Calculated properties

formula & system & theory & remark & energy relative to AbC AbA stacking [meV per unit cell] & d_int (distance between the layers' facing atomic planes) [angstrom] & electrostatic potential offset between vacuum plateaus (top minus bottom) [mV] \\
\hline
parallel bilayer of H-WTe2 on ZrS2 in AbC CaC stacking & sites lettered from the bottom, anions in capitals, strained to a common lattice & r2SCAN+rVV10 & not checked against measurements; rough, as the gap is nearly or fully closed & 81.31 & 3.847 & 454.0 \\